Simulation summary

K₆BaCl₈ (Fm3̄m, #225) | HSE06 | calculated lowest direct bandgap 6.64 eV | bandgap calculated with spin–orbit coupling (SOC) 6.60 eV
C₈H₈K₂O₈Zn (C2/c, #15) | r2SCAN+SOC | r2SCAN-calculated gap including spin-orbit effects 5.24 eV